ordered Mg$_{0.25}$Hg$_{0.25}$Zn$_{0.375}$Cd$_{0.125}$S (Pm) was studied in PBEsol, where its atomic volume equals 22 A^3/atom.

MgCdRh8Zn4Sn2 (I4/mmm) was studied in WC, where its electronic DOS in a window of about ±0.4 eV centered on the Fermi energy equals 0.374 states/eV per atom.

Within AM05, Ag4SiGeS6 (P1) is found to have a theoretical E$_g$^dir of 0.747 eV.

Within LDA, Ag$_3$Au (Pmm2) (remark: doubtful: it includes the strain energy of another functional's geometry) is found to have an E$_f$ of 0.0 eV/atom.

AuLaS$_2$ (Pnnm) was studied in PBEsol, where its electron band mass equals 0.33 m₀.

Ru$_2$V$_2$Ti$_2$ScZr (P$\bar{4}$m2) was studied in r²SCAN, where its atomic volume equals 17 A^3/atom.

Within r²SCAN, In$_3$YB$_4$O$_{12}$ (R32) (P = 16 GPa) is found to have an atomic volume of 10 A^3/atom.

Rh$_2$FeHf$_3$ (P4/mmm) (+1.2% equibiaxial strain in (001)) was studied in MACE-MPA-0 (machine-learned potential), where its energy relative to the unstrained structure equals 2.131 meV/atom and its average of the two in-plane principal stresses (tension taken as positive) equals 1.725 GPa.